optB88-vdW//rev-vdW-DF2 gives the dissociation of adsorbed CH2C(C)CH into adsorbed CH2CC and CH on the Si-terminated (112) surface of tetragonal MoSi2 (remark: not checked against measurements; the surface itself rearranges) a reaction energy with each species adsorbed separately of 0.54 eV.
rev-vdW-DF2 gives SiH2F* dissociation to SiHF* + H* at the (0001) surface of ruthenium (remark: not checked against measurements; a bond is so stretched that an adsorbate may be little more than its pieces) a reaction energy with each species adsorbed separately of -0.19 eV.
RPBE//r2SCAN+rVV10 predicts that the etch step *Ga + *OH + HF(g) + NH3(g) → *Ga-F + H2O(g) + NH3(g) (HF turning OH into H2O, with NH3 as the proton's relay, with its F going to Ga) on amorphous InGaZnO4 with 6.9 OH per nm² (1.16 nm² cell) (remark: not checked against measurements; one patch of a glass that a learned potential made; the product is barely a minimum; the surface is metastable, as it has a lower form) has a ΔE_rxn (separated reactants → adsorbed products, before desorption) of -0.59 eV and a ΔE_des for both gaseous products of 0.06 eV.
optB88-vdW//r2SCAN+rVV10 predicts that the reaction TiCl4 → TiCl2* + Cl* + Cl* (in which further bonds part too) on bare (110) face of tungsten (1.13 nm² supercell) (remark: not checked against measurements; other bonds change too) has an energy change from isolated reactants to adsorbed products, surface annealed of -3.57 eV.
HSE06-D3(BJ)//r2SCAN+rVV10 gives the reaction MoH(C5H5)2* + H2 → MoH2(C5H5)* + CpH on amorphous SiO2 with 4.1 OH per nm², carrying the product of O-H* + MoCp2H2 → O-MoH(C5H5)2* + H2 (1.45 nm² supercell) (remark: not checked against measurements; one patch of a glass that a learned potential made; the precursor's own reaction is doubtful; the slab has a lower form) an E(separated products) − E(separated reactants) of 1.97 eV.
r2SCAN+rVV10//rev-vdW-DF2 predicts that *MoO2Br2 → *MoOBr2 + *O on Mo(110) predosed with oxygen to 8.0 atoms nm⁻² (surface cell area 1.12 nm²) (remark: this method puts whole depositions too far uphill; the layer rearranges into a higher form than its reference, and a lower one may exist; it may split as it lands) has a reaction energy with each species adsorbed separately of 0.08 eV.
optB88-vdW//rev-vdW-DF2 predicts that Ti(CH3CH(CH2)CH3)F3* → Ti(CH3C(CH2)CH3)F3* + H* on the Al-terminated Al3Ti(110) surface (remark: this method puts whole depositions too far uphill) has a reaction energy with each species adsorbed separately of 0.48 eV.
rev-vdW-DF2//r2SCAN+rVV10 predicts that the reaction GeH2* → Ge* + H2(g) (elimination from an adsorbed fragment; the group's H leaves with one of its own H atoms) bridging neighbouring atoms of two dimers in one row (Ge and Ge) on otherwise H-terminated Si(001)-(2×1) with a top layer of Ge (2.36 nm² surface cell) (remark: not checked against measurements) has a reaction energy to the separated products of 0.30 eV, an E_rxn, adsorbed final state, no desorption of 0.27 eV and a desorption energy of the gaseous product of 0.03 eV.